Simulation summary

## Zr6O3N in R3
MS1 results
density of states within about 0.4 eV of the Fermi level: 0.385 states/eV per atom

## HfPd2In in P4/mmm, Mg substituting for In, under +1.6% of biaxial strain in the (001) plane (on the ordered crystal's own axes), 1 in 8
SOGGA11 results
density of states within about 0.4 eV of the Fermi level: 0.521 states/eV per atom

## triclinic Zr6Ni2Si5Ge in P1, dopants close together
mBEEF results
density of states within about 0.4 eV of the Fermi level: 0.466 states/eV per atom

## monoclinic Hf8C3N2 in C2/m, Se-for-C substitution (site 2 of 2), 1 of 6 replaced
TM results
density of states within about 0.4 eV of the Fermi level: 0.453 states/eV per atom

## hcp ruthenium metal, substitutional Ag, 6.25% Ag doping
DFT-PBEsol results
density of states within about 0.4 eV of the Fermi level: 0.915 states/eV per atom

## EuGe2-type barium silicide, neutral Ba antisite on the Si site, 54-atom supercell
AM05 results
density of states within about 0.4 eV of the Fermi level: 0.363 states/eV per atom

## Pt12Pd3Ga in P4/mmm, neutral Pd-on-Pt antisite (site 3 of 5), 32-atom cell
DFT (r2SCAN) results
density of states within about 0.4 eV of the Fermi level: 1.211 states/eV per atom

## rhombohedral MnPt2Sn4 in R-3m, Au-for-Pt substitution, 1 of 8 replaced
vdW-DF-C09 results
density of states within about 0.4 eV of the Fermi level: 0.438 states/eV per atom
spin polarisation near the Fermi level: -15.02 %
net spin moment of the cell: 14.39 μB
largest spin moment on one atom: 3.619 μB

## cubic Sr3Ta4O12 in Im-3, neutral vacancy on the Ta sublattice, 38-atom supercell
hybrid DFT (HSE06) results
density of states within about 0.4 eV of the Fermi level: 0.138 states/eV per atom

## rhombohedral Ca3La2 in R-3m
hybrid DFT (HSE06) results
density of states within about 0.4 eV of the Fermi level: 1.014 states/eV per atom

## YV2Pd9 in P4/mmm
DFT (r2SCAN) results
remark: doubtful
density of states within about 0.4 eV of the Fermi level: 0.722 states/eV per atom
spin polarisation near the Fermi level: 42.71 %

## C40 vanadium disilicide
DFT (r2SCAN) results
density of states within about 0.4 eV of the Fermi level: 0.441 states/eV per atom